{"compound": "Tl2Sn2S3", "space_group": "C2/c, monoclinic", "method": "DFT-r2SCAN", "net magnetic moment μ [Bohr magnetons per atom]": 0.00}
{"compound": "BaTiS3", "space_group": "P63mc", "method": "DD-r2SCANH with spin-orbit coupling", "excess of the smallest direct bandgap over the fundamental bandgap at the DD-r2SCANH level [eV]": 0.00}